According to HSE06 on r2SCAN geometries, an O atom (bonded to 3 In and 1 Zn at 1.99 to 2.31 Å) in amorphous In-Ga-Zn-O (In:Ga:Zn = 5:1:3) (undefected host, quenched structure no. 2) (remark: such values missed their lab check; a learned potential made the glass) has a ¹⁷O NMR quadrupolar coupling parameter C_Q of 1.98 MHz. According to r2SCAN+rVV10//rev-vdW-DF2, CH3NCH2_ads on molybdenum (110) (remark: the same calculation in rev-vdW-DF2 missed its lab check) has an adsorption energy ΔE_ads (exothermic negative) of -2.92 eV and a formation energy relative to CH4(g), NH3(g) and H2(g) of 0.57 eV. According to HSE06 on r2SCAN geometries, an O atom (bonded to 1 In and 3 Zn; 3.90 Å from the defect) at an O vacancy holding one H (charge -1; as H on metal; the missing O was bonded to 4 In; nearest metals In at 1.7 Å, In at 2.2 Å, In at 2.3 Å, In at 2.6 Å and In at 3.7 Å) in amorphous In-Ga-Zn oxide (In:Ga:Zn = 5:1:6) (remark: such values missed their lab check; a learned potential made the glass; it may ionize in a larger cell; metals trap two of the electrons, and in HSE06 such forms are almost never as stable as charge +1; the sign means little, as η is near 1) has a ¹⁷O NMR quadrupolar coupling parameter C_Q of 2.08 MHz. According to r2SCAN, C trapped at a vacancy of Al in RhAl (Pm-3m) (C next to 1 Al and 4 Rh) (remark: not checked against measurements) has a binding energy Eb between the vacancy and the C interstitial (zero-point vibrations omitted, positive if binding is favourable) of 0.53 eV and an interstitial C–vacancy binding energy including zero-point energy (positive = attractive) of 0.56 eV. At the RPBE on r2SCAN geometries level, Bi substituting for Au at the unstable stacking fault for 1/6[11-2] slip on (111) in Au (Fm-3m, #225) (remark: not checked against measurements) shows an E_seg at the site nearest the fault plane, negative for binding of -0.131 eV. According to rev-vdW-DF2, the band of the skeletal bend at C bonded to two C and Si (mixed with the C-C stretch of CH bonded to two C; antisymmetric Si-O stretch of O bonded to two Si; one mode per cell) at the reacting site after the step O-H* + SiPh(OMe)3 → O-SiPh(OMe)2* + MeOH on low-cristobalite SiO2(101) (single-silanol coverage: 4.9 nm⁻²) (supercell cross-section 1.6 nm²) (remark: not checked against measurements; the product may have lower forms) has an infrared intensity I⊥ (per cell, field perpendicular to the surface plane) of 100 km/mol. At the HSE06 ΔSCF on r2SCAN+rVV10 geometries level, a surface F atom (bonded to Al, and to Ga of the adsorbate; 0.5 Å below the adsorbate-free surface's top heavy atom) beside reacted GaMe3 (split into C2H6Ga (on F) and CH3 (on Al)) on non-crystalline Al2O3 carrying 7.2 fluorine atoms per nm² of surface (surface coverage 0.90 nm⁻²) (remark: its lab check passed, but had no case like this; one small patch, and a learned potential made the glass; the surface is metastable, as it has a lower form; other products may be lower) shows a F 1s core ionization energy (relative to the vacuum level of the surface with no adsorbate, calibrated using one experimental peak) of 692.89 eV. At the ωB97M(2)//PBE0-D3(BJ) level, the gas-phase reaction BH2(NEt2) → BH + HNEt2 (remark: not checked against measurements; the saddle lies below the separated products; the program warned about an electronic state) shows a one-step activation enthalpy at 298 K of 442.2 kJ mol⁻¹. According to CCSD(T)//ωB97X-D3(BJ), the gas-phase dissociative ionization e⁻ + MgEt(NH2) → MgEt + NH2⁺ + 2 e⁻ (remark: not checked against measurements) has a thermodynamic threshold energy at 0 K of 14.75 eV. At the optB88-vdW//rev-vdW-DF2 level, PF adsorbed on Ni/Si-terminated NiSi(111) (remark: the same calculation in rev-vdW-DF2 missed its lab check) shows a formation energy relative to HF(g), PH3(g) and H2(g) of -1.24 eV. According to r2SCAN+rVV10, lone Bi atom on a free-standing 1H-MoS2 sheet, one layer thick, with Nb substituting for one Mo (remark: this method missed its lab check) has an adsorption energy at the most stable site, relative to the isolated atom (positive = bound) of 1.37 eV, an energy at the penetration transition state, referenced to the free atom of 6.45 eV, an energy relative to bulk Bi at its deepest site of 1.17 eV, a saddle-point energy for Bi permeation through the sheet, relative to bulk Bi of 8.99 eV, a lowest-energy-site energy with respect to an adatom on the pristine monolayer of -1.05 eV and an energy of the penetration transition state referenced to the adatom on the pristine sheet of 6.77 eV. According to rev-vdW-DF2 with HSE06 band edges, substitutional Hf on the Ba site in rhombohedral BaTiO3 (each chemical potential set to the energy per atom of the pure element) (remark: not checked against measurements) has a formation energy ΔEf with the Fermi level at the center of the bandgap of -0.47 eV and a favored charge state for the Fermi level at the gap center of 2 e. At the PBEsol level, zirconium-doped tetragonal HfO2 (P42/nmc) at 25% cation substitution, dopants stacked in consecutive adjacent cation planes normal to the polar structure's b axis (Hf24Zr8O64 supercell, zero stress) (remark: not checked against measurements) shows an ε∞ (mean) of 5.28. According to HSE06 on r2SCAN+rVV10 geometries, lutetium-doped zinc blende AlN, 4.17 at.% on the cation sublattice (fully relaxed Al46Lu2N48 supercell, one special quasi-random structure) (remark: not checked against measurements) has a ΔEv relative to wurtzite (anion alignment) of -0.10 eV and a LUMO level relative to the wurtzite phase's LUMO, aligned at the anions of -1.09 eV. At the rev-vdW-DF2 on r2SCAN+rVV10 geometries level, one Fe atom on a perfect InSe monolayer without a substrate (remark: the same calculation in r2SCAN+rVV10 missed its lab check; may not be converged) shows an energy at the penetration transition state, referenced to the free atom of -1.70 eV. According to r2SCAN + T-matrix and Boltzmann transport, a C interstitial defect in AlN (defect charge -2, concentration 1e20 cm⁻³, carrier-phonon scattering not included) (remark: this method missed its lab check on dopants that give free carriers; the defect's scattering is probably a little low) has a mean defect scattering rate of 2 THz phonons of 1.4 ns⁻¹, a mean defect scattering rate of 3 THz phonons of 8.7 ns⁻¹, a mean defect scattering rate of 4 THz phonons of 36 ns⁻¹, a mean defect scattering rate of 6 THz phonons of 200 ns⁻¹, a mean defect scattering rate of 8 THz phonons of 150 ns⁻¹ and a mean defect scattering rate of 12 THz phonons of 130 ns⁻¹. At the r2SCAN level, an extra Cu atom in amorphous Zn2SiO4 (charge -1, mean over cells' lowest sites) (remark: a learned potential made the glass) shows a Bader partial charge of copper of 0.33 e and a net spin moment of 0 μB. According to LAK on r2SCAN geometries, an O atom (bonded to 1 In and 3 Zn; 3.64 Å from the defect) at interstitial H (charge -1; as a hydroxyl; nearest metals Zn at 2.3 Å, Zn at 2.4 Å, Zn at 2.5 Å, Zn at 2.7 Å and Zn at 2.9 Å) in amorphous In-Zn-O with In:Zn = 1:3 (remark: such values missed their lab check; a learned potential made the glass; it may ionize in a larger cell; metals trap two of the electrons, and in HSE06 such forms are almost never as stable as charge +1; includes a lasting rearrangement of the glass) has a ¹⁷O NMR quadrupolar coupling parameter C_Q of -2.30 MHz. According to HSE06-D3(BJ)//r2SCAN+rVV10, WCl5 adsorbed on a full inhibitor layer of acetylacetone (enol) (bound by Hacac + NH2* → C5H7O2* + NH3; 3.4 per nm²), less one molecule per cell, on amorphous Si3N4 with 4.3 NH2 and 4.3 NH per nm² (1.16 nm² cell) (remark: not checked against measurements; one patch of a glass that a learned potential made; the slab has a lower form) has a molecular adsorption energy (negative if bound) of -1.65 eV. According to rev-vdW-DF2, SiClOH on the Ru/Si-terminated CsCl-type RuSi(110) surface has a minimum adsorbate–surface Si–Ru distance of 2.43 Å, a shortest Si_ads–Si_surf distance of 2.91 Å, a r(O–H) within the adsorbate of 0.97 Å, a r(O–Si) within the adsorbate of 1.66 Å and a r(Si–Cl) within the adsorbate of 2.11 Å. According to PBEsol, LaPd2As2 (I4/mmm, #139) (geometry optimized at the r²SCAN level) has an average Fermi velocity of 6.28 ×10⁵ m/s. According to r2SCAN + harmonic transition-state theory, a Si dangling bond (backed by three Si, a centre of the Pb family) near the interface of SiO2 on a Si(110) substrate (0.9 Å into the Si from interface 1, total charge 0, reaction: Si• + HCl → Si-Cl + H) (remark: one path at one site in one model; the released atom ends up bonded, not free; only H's modes are counted; no tunnelling; not checked against measurements) has a deuterium kinetic isotope effect (kH/kD) on the forward rate constant at 125 °C of 3.6, a deuterium kinetic isotope effect (kH/kD) on the forward rate constant at 400 °C of 2.2, a kH/kD for the reverse reaction at 125 °C of 3.2 and a kH/kD for the reverse reaction at 400 °C of 2.0. According to HSE06+rVV10 on r2SCAN+rVV10 geometries, Ti single atom on free-standing 1L 1H-MoS2 with three S column vacancies about one ring (remark: the same calculation in r2SCAN+rVV10 missed its lab check) has an adsorption energy at the most stable site, relative to the isolated atom (positive = bound) of 5.60 eV, an energy at the penetration transition state, referenced to the free atom of -3.86 eV, a lowest-energy-site energy with respect to an adatom on the pristine monolayer of -3.38 eV and an energy of the penetration transition state referenced to the adatom on the pristine sheet of -1.64 eV. According to scalar-relativistic MP2, an isolated pair of neutral Ga and Cs atoms (lowest electronic state found, head-on collision, by centre-of-mass energy) (remark: not checked against measurements) has a minimum interatomic separation R_min in a collision at 1 eV of 2.405 Å, a minimum interatomic separation R_min in a collision at 3 eV of 2.152 Å, a minimum interatomic separation R_min in a collision at 10 eV of 1.808 Å, a minimum interatomic separation R_min in a collision at 30 eV of 1.490 Å, a minimum interatomic separation R_min in a collision at 100 eV of 1.160 Å and a minimum interatomic separation R_min in a collision at 300 eV of 0.903 Å.